First-principles data

Compound  Symmetry  Case  Functional  Remark  Result
tetragonal Zr₂Pd₉Ag  P4/mmm, tetragonal  Zn_Pd center (site 3 of 4), substituted fraction x = 1/18  DFT-HSE06  -  density of states within about 0.4 eV of the Fermi level 0.219 states/eV per atom
tetragonal TiNi₅Si  P4/mmm, tetragonal  Si_Ti⁰ center, 28-atom simulation cell  DFT-r2SCAN  -  density of states within about 0.4 eV of the Fermi level 0.280 states/eV per atom
monoclinic Al₂GaTe₃  C2/m, monoclinic  -  DFT-r2SCAN  -  density of states within about 0.4 eV of the Fermi level 0.315 states/eV per atom
hexagonal Ti₂InN  P6₃/mmc, hexagonal  As_In center, 12.5% As substitution  mBEEF  -  density of states within about 0.4 eV of the Fermi level 0.533 states/eV per atom
triclinic Ba₂Al₃  P1̄, triclinic  -  HISS  -  density of states within about 0.4 eV of the Fermi level 0.456 states/eV per atom
rhombohedral BaNi₄O₈  R3̄m, rhombohedral  -  MS2  -  density of states within about 0.4 eV of the Fermi level 0.424 states/eV per atom; spin polarisation near the Fermi level 40.44 %; largest spin moment on one atom 1.568 μB
PtTa₂S₄Se₂  -  Br_Se center in a sheet, substituted fraction x = 1/10  DFT (LDA)  -  density of states within about 0.4 eV of the Fermi level 0.151 states/eV per atom
cubic FePd₇  Fm3̄m, cubic  Nᵢ⁰ center, 32-atom simulation cell  HSE12s  -  density of states within about 0.4 eV of the Fermi level 0.501 states/eV per atom; spin polarisation near the Fermi level -51.36 %; net spin moment of the cell 22.64 μB; largest spin moment on one atom 4.058 μB
Y3Ir2In4  P-6  Au substituting for Ir (next to 3 In and 6 Y), 16.7% Au  HISS  -  density of states within about 0.4 eV of the Fermi level 0.422 states/eV per atom
trigonal VPt₃Te₈  P3̄m1, trigonal  Bi_Pt center (site 2 of 2), substituted fraction x = 1/9  SCAN+rVV10  -  density of states within about 0.4 eV of the Fermi level 0.491 states/eV per atom; spin polarisation near the Fermi level 36.16 %; net spin moment of the cell 5.174 μB; largest spin moment on one atom 2.186 μB
Ba2Ti2O5  P4/mmm  neutral Ti interstitial, 36-atom cell  r2SCAN+SOC  -  density of states within about 0.4 eV of the Fermi level 0.386 states/eV per atom
monoclinic MgGa₅  C2/m, monoclinic  V_Mg⁰ center, 36-atom simulation cell  HISS  -  density of states within about 0.4 eV of the Fermi level 0.309 states/eV per atom
Ir2CuNi  Pmm2  -  DFT-r2SCAN  -  density of states within about 0.4 eV of the Fermi level 1.093 states/eV per atom; energy of mixing from IrNi and IrCu in the Pmmn structure 10.84 meV/atom
trigonal VSi₂  P3₂12, trigonal  Bi_V center, substituted fraction x = 1/9  AM05  -  density of states within about 0.4 eV of the Fermi level 0.430 states/eV per atom
inverse spinel NiCo₂O₄  Imma, orthorhombic  Ni_Co⁰ center (6-fold site), 28-atom simulation cell  DFT-PBEsol  doubtful  density of states within about 0.4 eV of the Fermi level 0.473 states/eV per atom; spin polarisation near the Fermi level -68.24 %; net spin moment of the cell 7 μB; largest spin moment on one atom 2.227 μB
Ge5Si9C2  Pmm2  Ga substituting for Ge (next to 1 C), 1 in 20  vdW-DF-cx  -  density of states within about 0.4 eV of the Fermi level 0.083 states/eV per atom
tetragonal LaYAl₂  P4/mmm, tetragonal  Pb_Al center, substituted fraction x = 1/16  optB88-vdW  -  density of states within about 0.4 eV of the Fermi level 0.522 states/eV per atom
orthorhombic HfZr₂PtAu₂Al₃  Amm2, orthorhombic  Ni_Au center, substituted fraction x = 1/8  DFT-PBEsol  -  density of states within about 0.4 eV of the Fermi level 0.469 states/eV per atom
Ru2Pt2NiAl5  P4/mmm  neutral Ru vacancy, 40-atom cell  r2SCAN-L  -  density of states within about 0.4 eV of the Fermi level 0.355 states/eV per atom
Ti₂AlN MAX phase  -  Pb_Ti center, 25% Pb substitution  TASK  doubtful: the average over energy may be far from the value at the Fermi level itself, and can even change the other way  density of states within about 0.4 eV of the Fermi level 0.404 states/eV per atom
hexagonal CaCu₂Zn₃  P6/mmm, hexagonal  Y_Ca center, substituted fraction x = 1/6  HSEsol  -  density of states within about 0.4 eV of the Fermi level 0.379 states/eV per atom
Hf6NS  P-31c  neutral N vacancy, 32-atom cell  DFT-r2SCAN  -  density of states within about 0.4 eV of the Fermi level 0.480 states/eV per atom
tetragonal TaMo₂C₂  P4/mbm, tetragonal  -  DFT-r2SCAN  -  density of states within about 0.4 eV of the Fermi level 0.553 states/eV per atom
RhCo4Al5  P4/mmm  -  DFT-PBEsol  -  density of states within about 0.4 eV of the Fermi level 0.467 states/eV per atom